{"compound": "the gas-phase dissociation ScCl2(NMe2)⁺ → ScCl(NMe2) + Cl⁺", "method": "ωB97M-V//ωB97X-D3(BJ)", "remark": "not checked against measurements", "dissociation energy (T = 0 K) [eV]": 10.14}
{"compound": "amorphous WO3", "system": "reaction W-O + HBr → W-Br + H-O of one molecule with one W-O bond, at one 1.7 Å bond picked for a low transition state, with the attacked W bonded to 5 O, and the leaving O to 1 W", "method": "r2SCAN+rVV10", "remark": "a learned potential made the glass; its cells are open ones, with large voids", "ΔZPE of the pre-reaction complex (vs. free molecule + bare glass) [eV]": 0.05}
{"compound": "TaF5 on the Si-terminated (10-12) surface of TaSi2 precovered with 13.8 H/nm²", "system": "1.53 nm² cell", "method": "rev-vdW-DF2", "remark": "this method missed its lab check on clean surfaces; it binds differently on the clean surface", "change in E_ads with respect to the pristine surface (positive = less strongly bound) [eV]": 0.14}
{"compound": "an O vacancy near the interface of amorphous ZrO2 on amorphous Al2O3", "system": "2.0 Å into the amorphous ZrO2 from interface 1, at a site bonded to 3 Zr", "method": "HISS", "remark": "one site in one model; the glass itself may hold the carrier; the defect moves or rebonds away from this site; not converged with the cell's size; a lower structure may be missing; the same calculation in HSE06 missed its lab check", "defect level (+2/0) above E_V of a-ZrO2 [eV]": 4.90}
{"compound": "hydroxylated α-Al2O3(0001), with 15.3 bridging OH per nm²", "system": "band of the rock of CH2 bonded to C and Zn (one mode per cell) at the reacting site after the step O-SiMe3* + ZnEt2 → O-ZnEt* + SiMe3Et (earlier: SiMe3(NMe2) binds at O-H and loses NMe2 as HNMe2), 1.4 nm² cell", "method": "r2SCAN+rVV10", "remark": "the product may have lower forms", "share of the assigned vibration in the band [%]": 48}
{"compound": "gas-phase oxidative addition Rh(EtCp) + HF → RhH(EtCp)F", "method": "CCSD(T)//ωB97X-D3(BJ)", "remark": "the same calculation in ωB97M-V missed its lab check on activation energies; its basis overbinds saddles with such heavy atoms, so the barrier is probably too low", "enthalpic barrier at 298 K from infinitely separated reactants along the singlet reaction path [kJ mol⁻¹]": -4.8}
{"compound": "Ga at the Σ3 (112)[1-10] symmetric tilt grain boundary in fcc Cu", "system": "substituting for Cu 1.1 Å from the boundary plane, one solute atom per 0.63 nm²", "method": "DFT-r2SCAN", "remark": "this method missed its lab check", "impurity segregation energy with respect to the substitutional position in bulk Cu (negative = attractive) [eV]": -0.03}
{"compound": "monoclinic Ga2O3", "system": "complex formed by Ga-site Sn and an O vacancy, on the Ga site with 6 O neighbours at a mean 2.00 Å and the O site with 4 Ga neighbours at a mean 2.01 Å, net spin 1 μB at charge +2 and 0 μB at charge +1, in a metastable form at charge +2 and +1", "method": "r2SCAN + one-dimensional multiphonon theory with HSE06 coupling", "remark": "one charge is never the lowest (negative U); the pair isn't bound at some charges; from an extrapolated curve; near or past the s-wave limit, so it only shows fast capture; such values missed their lab check badly, and real capture can be far faster", "electron capture cross section by direct multiphonon emission at 300 K for the defect in charge state +2 [cm²]": 1.6e-12}
{"compound": "a-MgAl2O4", "system": "one Ar atom, at one cell's bottleneck, in a ring of 4 Al, 1 Mg and 5 O atoms, centred 1.12 Å from the nearest atom of the undisturbed glass, closest contact Ar to Al 2.24 Å", "method": "transition-state theory on r2SCAN+rVV10", "remark": "not checked against measurements; a learned potential made the glass; bonds of the glass change; a lower path may be missing; uncertain by an order of magnitude or more; a real film may be far more permeable", "log10(P in mol/m/s/Pa) for the given cell, dilute-gas regime, 25 °C": -84.3, "log10(P in mol/m/s/Pa) for the given cell, dilute-gas regime, 200 °C": -58.5, "log10(P in mol/m/s/Pa) for the given cell, dilute-gas regime, 400 °C": -45.4}
{"compound": "monolayer of MoS2, then modified (S replaced by Cl: 2.9 per nm²)", "system": "recoil ejection of MoCl from the surface, kick along the outward normal to the group MoCl as a whole with ligands that it shared with its neighbours, which has 4 Mo-S, 1 Mo-Cl and 2 Cl-Mo bonds to the surface and whose Mo lies 1.90 Å below the highest atom, 1.40 nm² cell at 0 K, one trajectory after a recoil of 14.76 eV, the departing fragment being the kicked atoms with any ligands that hung on them, less any that have broken away", "method": "r2SCAN molecular dynamics", "drag-back force on the escaping fragment at 12.87 fs [eV/Å]": 8.79, "drag-back force on the escaping fragment at 25.24 fs [eV/Å]": 7.31, "drag-back force on the escaping fragment at 40.58 fs [eV/Å]": 2.70, "drag-back force on the escaping fragment at 60.83 fs [eV/Å]": 0.84, "drag-back force on the escaping fragment at 78.66 fs [eV/Å]": 1.34, "drag-back force on the escaping fragment at 100.09 fs [eV/Å]": 1.84}
{"compound": "a-SiO2 surface at a coverage of 4.1 F nm⁻²", "system": "etch step (*O)SiF3 + HF(g) + NH3(g) → *OH + NH3(g) + SiF4(g) (HF breaking the last Si-O back bond, with NH3 as the proton's relay; once the site has reacted with 2 HF), at the Si that starts bonded to F at 1.56, F at 1.57, F at 1.57 and O at 1.60 Å, whose 1.60 Å bond breaks, 1.45 nm² cell", "method": "RPBE//r2SCAN+rVV10", "remark": "r2SCAN+rVV10 missed its lab check on barriers; a barrierless path may exist; a higher saddle may lie on the way; a proton is already shared or passed in the adsorbed state; one patch of a glass that a learned potential made; one site of one small amorphous model; the saddle covers only a later part of the step; the surface is metastable, as it has a lower form", "barrier height ΔE‡ above the adsorbed pre-reaction complex [eV]": 1.09, "effective activation energy E_a,eff (largest rise from any state to any subsequent state, desorption included) [eV]": 1.09}
{"compound": "bixbyite In2O3", "system": "In-site Os, charge +2, spin 3/2, on the In site with 6 O at a mean 2.18 Å, about S6 symmetry, nucleus: Os with 6 O at 1.97 to 1.98 Å, part of the defect and with the most spin", "method": "DD-PBE0 on HSE06 geometries", "remark": "transition-metal guests' couplings missed their lab check; much of the isotropic part may be the PAW potential's error; the PAW potential made test molecules' isotropic parts too large; the orbital term is left out, and may be large; the isotropic part lacks core polarization", "¹⁸⁹Os HFC constant a_iso [MHz]": -306}
{"compound": "diamond-cubic Ge", "space_group": "Fd-3m", "system": "Mg on Ge's site, at the measured lattice, charge -1, spin 1/2, about Cs symmetry, nucleus: Ge with 4 Ge at 2.42 to 2.46 Å, 2.42 Å from the atom with the most spin, mean of 2 alike", "method": "DD-PBE0 on HSE06 geometries", "remark": "not fully relaxed; probably depends on the cell's size; sensitive to the k-mesh; the isotropic part lacks core polarization", "⁷³Ge Fermi contact hyperfine interaction [MHz]": 1.21, "uniaxial part (A∥ − A_iso)/2 of the Ge-73 hyperfine tensor [MHz]": -1.37}
{"compound": "amorphous Ga-Zn mixed oxide with a molar Ga-to-Zn ratio of 1:2", "system": "O atom (bonded to 1 Ga and 3 Zn at 1.88 to 2.22 Å), defect-free, quenched sample 6", "method": "LAK on r2SCAN geometries", "remark": "such values missed their lab check; a learned potential made the glass", "¹⁷O quadrupole coupling constant (C_Q) [MHz]": -2.56}
{"compound": "W", "space_group": "Pm-3n", "system": "interstitial Ir", "method": "DFT-r2SCAN", "remark": "not checked against measurements", "heat of solution of Ir from bulk iridium [eV]": 7.00}
{"compound": "unmodified GaN (10-10) surface", "system": "ordered monolayer of the carboxylic acid C7HF5O2 (R-COOH → RCOO* + H*, R = pentafluorophenyl, H* on a surface anion), 2.43 molecules per nm², 2 per cell", "method": "rev-vdW-DF2", "⟨N_bonds⟩ (molecule–surface) [per molecule]": 2, "mean bond length between adsorbate O and surface Ga [Å]": 2.01}
{"compound": "hcp Ru symmetric tilt grain boundary with boundary plane (11-22) and tilt axis [1-100]", "system": "pulled along its normal at 0 K with the lateral lattice held, 44-site bicrystal 4.7 Å across at its narrowest with boundaries 13 Å apart", "method": "DFT-r2SCAN", "remark": "not checked against measurements; the boundary gave way in part first, so it may depend much on the loading steps", "relative ideal tensile strength change compared with the pristine crystal tensioned along the same axis in its primitive cell [%]": -22.2}
{"compound": "the reaction HF* → F* + H* on Si-terminated IrSi(011) (axes b < a < c) precovered with 10.2 F per nm²", "system": "1.57 nm² cell", "method": "harmonic transition-state theory on rev-vdW-DF2", "remark": "this method missed its lab check on clean surfaces' barriers; the surface itself rearranges; the layer rearranges into a lower form than its reference; an adsorbed state may be short-lived; the layer has a lower arrangement that the search missed; counts from the reactant's rearranged layer; the search may have missed a lower arrangement of the layer; may include a further rebuilding of the surface", "log10(k_f/s⁻¹) at 200 °C": 5.2, "log10(k_f/s⁻¹) at 300 °C": 6.4, "log10(k_f/s⁻¹) at 400 °C": 7.2}
{"compound": "H2O* decomposition to OH* and H* on the (110) face of molybdenum carrying 2.3 acetylacetonate groups per square nanometer", "system": "1.75 nm² cell, acac: acetylacetonate", "method": "rev-vdW-DF2", "remark": "the layer has a lower arrangement that the search missed; the barrier may be too high, as the path starts above the reactants' lowest state", "O–H distance in the transition state, breaking bond [Å]": 1.19, "absolute value of the transition-state imaginary frequency, frozen slab [cm⁻¹]": 1163, "transition-state net Bader charge of the adsorbate [e]": -0.36, "ZPE(TS) − ZPE(reactant state) [eV]": -0.20}
{"compound": "galena (PbS)", "space_group": "Fm-3m", "system": "K on Pb's site", "method": "r2SCAN+rVV10", "potassium Bader net charge at a total defect charge of -1 [e]": 0.78}
{"compound": "4H-SiC(0001) slab whose top Si atoms each carry one OH", "system": "ordered monolayer of the silanetriol C11H27NO3Si (O-H* + R-Si(OH)3 → O-Si(OH)2R* + H2O, R = 11-aminoundecyl), 4.88 molecules per nm², 2 per cell", "method": "BEEF-vdW on rev-vdW-DF2 geometries", "remark": "not checked against measurements; on the hexagonally stacked one of this polytype's two terraces; the silanes aren't cross-linked", "SAM formation energy per molecule vs the unfunctionalized surface and gas-phase precursor (negative if exothermic) [eV]": -0.05}
{"compound": "monoclinic HfO2", "space_group": "P21/c", "system": "Lu on Hf's site, charge 0, spin 1/2, about C1 symmetry, nucleus: O with 3 Hf at 2.04 to 2.16 Å, 2.71 Å from the atom with the most spin", "method": "r2SCAN on HSE06 geometries", "remark": "a lower, rearranged state exists; in a test radical the isotropic part was over 25% off the all-electron value", "isotropic ¹⁷O hyperfine constant A_iso [MHz]": -15.0, "¹⁷O anisotropic HFCC A_aniso (A∥ = A_iso + 2A_aniso) [MHz]": -15.2}
{"compound": "the transition state of the gas-phase protolysis IrF6 + CH3SH → Ir(CH3S)F5 + HF", "system": "quartet path, step 2 of 2", "method": "ωB97X-D3(BJ)", "absolute value of the imaginary frequency [cm⁻¹]": 131, "sum of Hirshfeld atomic charges Σq over the fragment from reactant 1 [e]": -0.29, "fragment spin population of reactant 1": 1.95}
{"compound": "an O vacancy in amorphous In-Ga-Zn oxide (In:Ga:Zn = 1:1:2)", "system": "mean over 4 sites with 2 In + 2 Zn around the O site", "method": "DFT-HSE06", "remark": "a learned potential made the glass; not checked against measurements", "smallest single-jump barrier for the vacancy to move, charge +2 [eV]": 0.55}
{"compound": "short-circuited TiN(111)/Al0.67Sc0.33N(0001)/TiN(111) capacitor with a wurtzite film and Ti-terminated electrodes", "system": "8 cation planes thick, ordered alloy with zigzag chains of the rarer cation, rock-salt TiN strained to fit the film, abrupt single-domain model, polarized from bottom to top, with one N vacancy in the layer of cation plane 7 from the bottom, one per 55 Å², neutral cell", "method": "PBEsol on r2SCAN+rVV10 geometries", "remark": "not checked against measurements; the electrode is strained by up to 5.6%", "defect formation energy of the vacancy (chemical potential from N2 at 0 K, no correction applied) [eV]": 3.91}
{"compound": "gaseous ZnEt2(SMe2)", "system": "name: (dimethyl sulfide)diethylzinc", "method": "binary-encounter-Bethe (BEB) theory on G0W0 levels//ωB97X-D3(BJ)", "remark": "not checked against measurements", "electron-impact TICS at 10 eV [Å²]": 0.551, "electron-impact TICS at 12 eV [Å²]": 1.48, "electron-impact TICS at 15 eV [Å²]": 4.28, "electron-impact TICS at 20 eV [Å²]": 9.76, "electron-impact TICS at 30 eV [Å²]": 17.6, "electron-impact TICS at 50 eV [Å²]": 24.0}
{"compound": "[Fe(C2H7NO)(H2O)4]²⁺ = [Fe(C2H7NO)(OH)(H2O)2]⁺ + H2O + H⁺ (aqueous)", "system": "ligand, in any protonation state: ethanolamine", "method": "r2SCAN-D4/SMD//B3LYP-D4 with no outer waters and a literature proton hydration energy", "remark": "the same calculation in ωB97M-V/SMD missed its lab check; the method's mean absolute error on like measurements is 4.0 log units", "pK_a at 25 °C": 8.0}
{"compound": "hexagonal BN", "system": "complex formed by B-site Al and N-site O, at the measured lattice, charge 0, spin 1/2, about Cs symmetry, nucleus: N with 3 B at 1.44 to 1.47 Å, 1.47 Å from the atom with the most spin, mean of 2 alike", "method": "DD-PBE0 on HSE06 geometries", "¹⁴N isotropic hyperfine coupling constant [MHz]": 10.8, "dipolar hyperfine coupling T of ¹⁴N (A∥ = A_iso + 2T) [MHz]": 2.76, "e²Qq/h (¹⁴N) [MHz]": -0.55, "N↑ − N↓ in the atom's Voronoi cell [electrons]": 0.055}
{"compound": "amorphous 1:2:1 indium-gallium-zinc oxide", "system": "In atom (bonded to 5 O; 3.12 Å from the defect) at an O vacancy (charge +2; the missing O was bonded to 2 In, 1 Ga and 1 Zn; nearest metals Ga at 2.1 Å, In at 2.3 Å, Zn at 2.6 Å, In at 3.1 Å and Zn at 3.3 Å)", "method": "LAK on r2SCAN geometries", "remark": "such values missed their lab check, which had only other elements; a learned potential made the glass", "¹¹⁵In NQCC (C_Q) [MHz]": -354}
{"compound": "Mg3CdTe4", "space_group": "P-43m", "system": "interstitial Na, an ordered alloy", "method": "r2SCAN+rVV10", "sodium Bader net charge at a total defect charge of +1 [e]": 0.82}
{"compound": "amorphous Ga-Zn mixed oxide with a molar Ga-to-Zn ratio of 1:1", "system": "Zn atom (bonded to 4 O at 1.85 to 2.14 Å), defect-free, quenched sample 7", "method": "LAK on r2SCAN geometries", "remark": "such values missed their lab check; a learned potential made the glass", "nuclear quadrupole coupling constant C_Q of ⁶⁷Zn [MHz]": 37.8}
{"compound": "3.0×10²¹ cm⁻³ Se-doped SiC (polytype 4H, P63mc, Si-site dopant fraction 6.25%)", "system": "periodic array of neutral dopants, site beside 4 C (quasi-cubic), at the undoped r2SCAN lattice, lowest competing form, site symmetry 3m", "method": "DFT-r2SCAN", "remark": "not checked against measurements", "energy relative to the preferred form with site symmetry m [eV]": 0.15, "mean nearest-neighbour distance of selenium [Å]": 2.058, "smallest first-neighbour distance around selenium [Å]": 1.985, "maximum nearest-neighbour distance of Se [Å]": 2.082, "displacement Δr of Se relative to the host lattice site [Å]": 0.06}